Computed values

At the r2SCAN level, Ca2NiPd3Sb4 (P-4m2) shows a DOS at E_F with SOC of 0.46 per eV per atom.

At the r2SCAN level, Ta5W (C2/m) shows a DOS at E_F with SOC of 1.06 per eV per atom and an E_coh (SOC) of 7.56 eV/atom.

At the r2SCAN level, hexagonal AlHf₄C₂S (P6̄m2, no. 187) shows a DOS at E_F with SOC of 0.20 per eV per atom and an E_coh (SOC) of 6.86 eV/atom.

According to r2SCAN+rVV10, tetragonal GaZn₂Te₄ (I4̄2m, no. 121) has a DOS at E_F with SOC of 0.50 per eV per atom.